Calculated properties

Task: estimate the HSE06 on r2SCAN geometries result for a Zn atom (bonded to 4 O; 2.40 Å from the defect) at interstitial H (charge +1; as a hydroxyl; nearest metals Zn at 2.4 Å, In at 2.6 Å, In at 2.7 Å, Ga at 2.9 Å and In at 3.4 Å) in amorphous InGaZnO4 of low density (5.53 g/cm³) (remark: such values missed their lab check; a learned potential made the glass; includes a lasting rearrangement of the glass).
Answer: ⁶⁷Zn C_Q 28.1 MHz

Q: What does RPBE-D3//r2SCAN+rVV10 give for Zr(MeCp)2Me(OMe) adsorbed on α-cristobalite SiO2(101) with 4.9 single silanols per nm² (coverage 0.61 per nm², intact) (remark: the same calculation in r2SCAN+rVV10 missed its lab check)?
A: The adsorbate binding energy Eb (more negative = stronger binding) is -1.04 eV.